Q: What does transition-state theory with Eckart tunneling on ωB97M-V//ωB97X-D3(BJ) give for the gas-phase oxidative addition Ir(Me-amd)(CO)2 + CH3OH → IrH(Me-amd)(CH3O)(CO)2 (Me-amd: N,N'-dimethylacetamidinate) (remark: this method missed its lab check on rates; may be far slower at low pressure)?
A: The base-10 logarithm of the limiting high-pressure rate constant k_∞ in cm³ molecule⁻¹ s⁻¹ at 100 °C is -35.9, the base-10 logarithm of the limiting high-pressure rate constant k_∞ in cm³ molecule⁻¹ s⁻¹ at 200 °C is -31.5, the base-10 logarithm of the limiting high-pressure rate constant k_∞ in cm³ molecule⁻¹ s⁻¹ at 300 °C is -28.6 and the base-10 logarithm of the limiting high-pressure rate constant k_∞ in cm³ molecule⁻¹ s⁻¹ at 400 °C is -26.5.